With HSE06 with spin-orbit coupling where it matters, over all directions, we obtain for BeAlB (F-43m) an electron effective mass m* of 0.26 m0.
Calculations on TiSe2S (P21/m) (carriers: both) with HSE06 with spin-orbit coupling where it matters, over all directions yield an electron effective mass m* of 0.32 m0.
Calculations on HgZn2SbI3 (Pmm2) (carriers: both) with HSE06 with spin-orbit coupling where it matters yield an electron effective mass m* of 0.22 m0.
Calculations on Ag2ZnSiO4 (Pc) with r2SCAN, without spin-orbit coupling, over all directions yield an electron effective mass m* of 0.36 m0.